First-principles data

| Crystal | Symmetry | System | Theory | Result |
|---|---|---|---|---|
| CuAsSe | No. 62 | (100) slab, 17.4 Å thick film | r2SCAN | mean distance to the nearest neighbour 2.351 Å; distance between the film's outermost nuclei 15.78 Å; shortest distance between two atoms 2.311 Å |
| TiNiAg | No. 107 | (110) slab, 11.2 Å thick film | r2SCAN | mean distance to the nearest neighbour 2.491 Å; distance between the film's outermost nuclei 9.023 Å; shortest distance between two atoms 2.324 Å |
| Pd2Au2Al | No. 139 | (101) slab, 8.6 Å thick film | r2SCAN | mean distance to the nearest neighbour 2.622 Å; distance between the film's outermost nuclei 7.861 Å; shortest distance between two atoms 2.444 Å |
| TaNbMnB4 | No. 44 | (010) slab, 8.0 Å thick film | PBEsol | mean distance to the nearest neighbour 1.983 Å; distance between the film's outermost nuclei 6.448 Å; shortest distance between two atoms 1.747 Å |
| Ti3FeN | No. 63 | (110) slab, 11.4 Å thick film | r2SCAN | mean distance to the nearest neighbour 2.087 Å; distance between the film's outermost nuclei 10.32 Å; shortest distance between two atoms 1.949 Å |
| Rh3Co7 | No. 38 | (010) slab, 12.8 Å thick film | r2SCAN | mean distance to the nearest neighbour 2.462 Å; distance between the film's outermost nuclei 11.71 Å; shortest distance between two atoms 2.365 Å |
| Ni2AgIn2 | - | (0001) film, about 10 Å thick (on the ordered crystal's own axes), with Al for the outermost In | PBEsol | mean distance to the nearest neighbour 2.475 Å; height between the outermost atoms 8.382 Å; distance from a replaced site to the nearest atom of the rest of the film 2.312 Å |
| Al2Se3 | No. 156 | 2D sheet, layer count 1 | r²SCAN+D3(BJ) | mean distance to the nearest neighbour 2.395 Å; height between the outermost atoms 6.199 Å; lattice constant a 3.748 Å |
| chalcopyrite BeGeN2 | - | (110) slab, 8.9 Å thick film | HSE06 | mean distance to the nearest neighbour 1.728 Å; distance between the film's outermost nuclei 7.391 Å; shortest distance between two atoms 1.612 Å |
| RbSb | No. 14 | (010) slab, 14.3 Å thick film | r2SCAN | mean distance to the nearest neighbour 3.256 Å; distance between the film's outermost nuclei 13.32 Å; shortest distance between two atoms 2.743 Å |
| RhSn4 | No. 68 | (010) slab, 11.5 Å thick film | r2SCAN | mean distance to the nearest neighbour 2.725 Å; distance between the film's outermost nuclei 8.883 Å; shortest distance between two atoms 2.681 Å |
| KCaBiI6 | No. 149 | (11-20) slab, 7.9 Å thick film | HSE06 | mean distance to the nearest neighbour 3.012 Å; distance between the film's outermost nuclei 7.387 Å; shortest distance between two atoms 2.899 Å |